With N12, we obtain for B11 AuTi a density of states N(E) averaged over approximately EF ± 0.4 eV of 0.641 states/eV per atom. With HSE, we obtain for Cd substituting for Au (14-fold site) in LaScAu4In2 (R-3m) (1 in 16) a density of states N(E) averaged over approximately EF ± 0.4 eV of 0.356 states/eV per atom. Calculations on IrMoO6 (P4/mnc, #128) with GGA-PBEsol yield a density of states N(E) averaged over approximately EF ± 0.4 eV of 0.422 states/eV per atom. Calculations on ordered TiTa1.5Nb0.5Mn3 (I4mm, #107) with GAM yield a density of states N(E) averaged over approximately EF ± 0.4 eV of 0.658 states/eV per atom and a degree of spin polarisation around EF of -35.47 %. With HSE, we obtain for Ge substituting for Sn (8-fold site) in Sr2AgSn5 (I4mm) (1 in 20) a density of states N(E) averaged over approximately EF ± 0.4 eV of 0.345 states/eV per atom. With vdW-DF-cx, we obtain for the point defect Pb_Sn in α-elemental tin (sublattice concentration 1/32) a density of states N(E) averaged over approximately EF ± 0.4 eV of 0.092 states/eV per atom. With r2SCAN+SOC, we obtain for the point defect Hf_Nb (14-fold site) in Nb3N (Pnma, #62) (sublattice concentration 1/24) a density of states N(E) averaged over approximately EF ± 0.4 eV of 0.497 states/eV per atom. With SCAN+rVV10, we obtain for I substituting for Se (site 3 of 3) in a sheet of VPtSe3Te (16.7% I) a density of states N(E) averaged over approximately EF ± 0.4 eV of 0.266 states/eV per atom, a degree of spin polarisation around EF of 23.89 %, a total magnetic moment per cell of 2.225 μB and a largest on-site spin moment of 1.411 μB.